| Formula | Case | Functional | Remark | Vertical level position in the gap measured from EV, charge change +1 to 0 [eV] | Vertical transition level (+1 → 0), depth below the conduction band minimum [eV] |
|---|---|---|---|---|---|
| amorphous Si₂N₂O | Pb dopant on a Si site (PbSi), site-averaged | HSE06 | this method missed its lab check in oxides; a learned potential made the glass; only 2 of 6 sites gave a value | 1.77 | 3.11 |